DFT results

* amorphous SiO2 surface with a coverage of 4.1 OH/nm², etch step (*O)3Si(OH) + HCOOH(g) → (*O)2Si(OCHO)(OH) + *OH (HCOOH breaking the Si-O back bond), at the Si that starts bonded to O at 1.59, O at 1.62, O at 1.64 and O at 1.65 Å, whose 1.62 Å bond breaks, 1.45 nm² cell: r2SCAN+rVV10 (remark: one patch of a glass that a learned potential made; one site of one small amorphous model; the surface is metastable, as it has a lower form; charges from the smooth valence density) sum of the Bader charges of the atoms from the gas phase (products adsorbed) -0.13 e